{"formula": "hexagonal Cr₄GaC₂S", "sg": "P6̄m2", "xc": "DFT (r2SCAN)", "gallium electric field gradient (Vzz) [×10²¹ V/m²]": -15.8, "quadrupole asymmetry parameter for gallium": 0.00, "Ga quadrupolar coupling constant CQ (absolute value) [MHz]": 65.4, "highest ν_NQR(Ga) [MHz]": 32.7, "carbon electric field gradient (Vzz) [×10²¹ V/m²]": 0.24, "quadrupole asymmetry parameter for carbon": 0.00}
{"formula": "monoclinic K₃Hg₂SbO₆", "sg": "C2/m", "xc": "DFT (r2SCAN)", "antimony electric field gradient (Vzz) [×10²¹ V/m²]": -22.5, "quadrupole asymmetry parameter for antimony": 0.03, "Sb quadrupolar coupling constant CQ (absolute value) [MHz]": 295, "highest ν_NQR(Sb) [MHz]": 88.6}
{"formula": "orthorhombic Sc₃HfSb₄", "sg": "Cmmm", "xc": "r²SCAN+rVV10", "hafnium electric field gradient (Vzz) [×10²¹ V/m²]": 2.38, "quadrupole asymmetry parameter for hafnium": 0.27, "Hf quadrupolar coupling constant CQ (absolute value) [MHz]": 194, "highest ν_NQR(Hf) [MHz]": 41.3}
{"formula": "monoclinic C₆H₁₀BaNiO₁₁", "sg": "Cc", "xc": "r²SCAN+U+rVV10", "barium electric field gradient (Vzz) [×10²¹ V/m²]": -4.59, "quadrupole asymmetry parameter for barium": 0.77, "Ba quadrupolar coupling constant CQ (absolute value) [MHz]": 26.2, "highest ν_NQR(Ba) [MHz]": 14.3, "nickel electric field gradient (Vzz) [×10²¹ V/m²]": -1.44, "quadrupole asymmetry parameter for nickel": 0.76}
{"formula": "rhombohedral Mg₈Ag₆Al", "sg": "R3̄", "xc": "DFT (r2SCAN)", "silver electric field gradient (Vzz) [×10²¹ V/m²]": -3.06, "quadrupole asymmetry parameter for silver": 0.29, "aluminum electric field gradient (Vzz) [×10²¹ V/m²]": 3.28, "quadrupole asymmetry parameter for aluminum": 0.00, "Al quadrupolar coupling constant CQ (absolute value) [MHz]": 11.6, "highest ν_NQR(Al) [MHz]": 3.49}
{"formula": "Ca2La3Pd2", "sg": "C2/m", "xc": "DFT (r2SCAN)", "calcium electric field gradient (Vzz) [×10²¹ V/m²]": 2.62, "quadrupole asymmetry parameter for calcium": 0.15, "Ca quadrupolar coupling constant CQ (absolute value) [MHz]": 2.59, "highest ν_NQR(Ca) [MHz]": 0.553, "palladium electric field gradient (Vzz) [×10²¹ V/m²]": -7.58, "quadrupole asymmetry parameter for palladium": 0.53}
{"formula": "tetragonal Zr₄GeSb", "sg": "P4/mcc", "xc": "DFT (r2SCAN)", "zirconium electric field gradient (Vzz) [×10²¹ V/m²]": 1.50, "quadrupole asymmetry parameter for zirconium": 0.29, "Zr quadrupolar coupling constant CQ (absolute value) [MHz]": 6.39, "highest ν_NQR(Zr) [MHz]": 1.89, "germanium electric field gradient (Vzz) [×10²¹ V/m²]": 13.1, "quadrupole asymmetry parameter for germanium": 0.00}
{"formula": "tetragonal La₂MnRh₄Ge₃", "sg": "P4̄m2", "xc": "DFT (r2SCAN)", "lanthanum electric field gradient (Vzz) [×10²¹ V/m²]": -3.13, "quadrupole asymmetry parameter for lanthanum": 0.75, "La quadrupolar coupling constant CQ (absolute value) [MHz]": 15.6, "highest ν_NQR(La) [MHz]": 3.14, "manganese electric field gradient (Vzz) [×10²¹ V/m²]": 2.20, "quadrupole asymmetry parameter for manganese": 0.00}